{"compound": "half-Heusler TiNiSi", "method": "DFT-PBE", "conduction-band effective mass [m0]": 0.89}
{"compound": "Pb4S2SeTe", "space_group": "Pm", "system": "+2.25% biaxial strain in the (100) plane", "method": "rev-vdW-DF2", "remark": "doubtful: the gap is so narrow that the bands may be inverted", "conduction-band effective mass [m0]": 0.41}
{"compound": "Hg2 Te3 Zn1", "space_group": "C2, No. 5", "method": "DFT-PBEsol", "conduction-band effective mass [m0]": 0.23}
{"compound": "Hf1 O7 Sr3 Ti1", "space_group": "I4mm, No. 107", "system": "(110) plane strained biaxially by -1%", "method": "DFT-r2SCAN", "conduction-band effective mass [m0]": 0.71}
{"compound": "O9 Pb3 Sn1 Ti2", "space_group": "P4mm, No. 99", "method": "DFT-PBEsol", "conduction-band effective mass [m0]": 0.77}
{"compound": "La1 N3 O6", "space_group": "R3m, No. 160", "method": "DFT-PBEsol", "conduction-band effective mass [m0]": 3.12}
{"compound": "Mo1 Te4 W1", "space_group": "P-6m2, No. 187", "method": "rSCAN", "conduction-band effective mass [m0]": 0.48}
{"compound": "Al2 Ga1 N4 Sc1", "space_group": "P3m1, No. 156", "system": "(0001) plane strained biaxially by -1.5%", "method": "PW91", "conduction-band effective mass [m0]": 1.05}
{"compound": "geikielite (magnesium metatitanate)", "method": "DFT-PBE", "remark": "doubtful: the k-points may have missed a band edge, or a crossing of bands", "conduction-band effective mass [m0]": 3.55}
{"compound": "In4 N6 Sc1 Y1", "space_group": "Cm, No. 8", "method": "DFT-PBEsol", "conduction-band effective mass [m0]": 0.33}
{"compound": "Ba1 O6 Pb1 Zr2", "space_group": "Amm2, No. 38", "system": "(001) plane strained biaxially by +4.5%", "method": "DFT-PBEsol", "conduction-band effective mass [m0]": 0.76}
{"compound": "TiSiO4 (titanium orthosilicate)", "space_group": "I41md, No. 109", "system": "(100) plane strained biaxially by -1.5%", "method": "GLLB-SC", "remark": "doubtful", "conduction-band effective mass [m0]": 2.79}
{"compound": "Al1 Ga1 In2 O6", "space_group": "P-6m2, No. 187", "system": "+0.8% strain applied along the [0001] axis", "method": "DFT (LDA)", "conduction-band effective mass [m0]": 0.22}
{"compound": "Al1 In3 O6", "space_group": "R3, No. 146", "method": "DFT-PBE", "conduction-band effective mass [m0]": 0.19}
{"compound": "Mg1 Nb1 O6 Ta1", "space_group": "P-421m, No. 113", "system": "(100) plane strained biaxially by -3%", "method": "DFT-PBEsol", "conduction-band effective mass [m0]": 1.34}
{"compound": "alpha-silicon nitride", "system": "+1.2% strain applied along the [0001] axis", "expt.": "Si3N4 (amorphous): electron mass = 0.5 m_e (film, approximate value)", "method": "DFT-PBE", "remark": "doubtful", "conduction-band effective mass [m0]": 0.58}
{"compound": "Hf1 O8 Zr3", "space_group": "I-42m, No. 121", "system": "(110) plane strained biaxially by +1.5%", "method": "DFT-PBEsol", "conduction-band effective mass [m0]": 0.82}
{"compound": "O9 Pb3 Ti2 Zr1", "space_group": "P4mm, No. 99", "system": "+2% (001) biaxial strain, out-of-plane dimension fixed", "method": "DFT-PBEsol", "conduction-band effective mass [m0]": 0.87}
{"compound": "Mo4 S7 Se1", "space_group": "P3m1, No. 156", "system": "pressure: 3 GPa", "method": "optB88-vdW", "conduction-band effective mass [m0]": 0.58}
{"compound": "Ge1 O4 Si1", "space_group": "P2, No. 3", "method": "DFT (LDA)", "conduction-band effective mass [m0]": 0.51}
{"compound": "Cs2BaPbCl6", "space_group": "P4/mmm", "method": "GLLB-SC", "conduction-band effective mass [m0]": 0.44}
{"compound": "Li1 Na1 Nb2 O6", "space_group": "R3, No. 146", "system": "-3.6% (0001) biaxial strain, out-of-plane dimension fixed", "method": "GLLB-SC", "remark": "doubtful", "conduction-band effective mass [m0]": 1.92}
{"compound": "Fe1 Na1 O6 Sc2", "space_group": "R-3, No. 148", "method": "DFT-r2SCAN", "remark": "doubtful", "conduction-band effective mass [m0]": 2.95}
{"compound": "H4 K1 N2 Rb1", "space_group": "Pm, No. 6", "method": "DFT-r2SCAN", "conduction-band effective mass [m0]": 0.44}